InMe3 adsorbed on bare diamond(100), with symmetric dimers (2×1) (coverage 0.99 per nm², reacted: split into InCH3 (on C) and 2 × CH3 (on C), 2 In-C bonds opened) was studied in r2SCAN+rVV10, where its shortest adsorbate–surface In–C distance equals 2.26 Å and its minimum C–C bond length, adsorbate to surface equals 1.53 Å.